DFT results

Q: What does transition-state theory on rev-vdW-DF2//r²SCAN+rVV10 give for the reaction B-O-H* + InMe3 → B-O-InMe2* + CH4 (next cycle's ligand exchange; following O-H* + BCl3 → O-BCl2* + HCl and then O-BCl2* + H2O → O-BCl(OH)* + HCl and then O-BCl(OH)* + H2O → O-B(OH)2* + HCl; the grafted B is bonded to one O of the surface) on α-cristobalite SiO2(101) with 4.9 single silanols per nm² (1.63 nm² cell) (remark: r2SCAN+rVV10 missed its lab check on barriers)?
A: The log10 of the rate constant (s⁻¹) for reaction from the adsorbed state at 300 °C is 8.4 and the log10 of the rate constant (s⁻¹) for reaction from the adsorbed state at 400 °C is 9.0.